Calculated properties

tetragonal CaSn2ZnO4 (space group I4mm), +2% isotropic strain within the (001) plane by PET-OMAD-S+D3(BJ) (machine-learned potential) → E_strain 5.383 meV atom⁻¹, direction-averaged in-plane stress σip (positive for tension) 2.581 GPa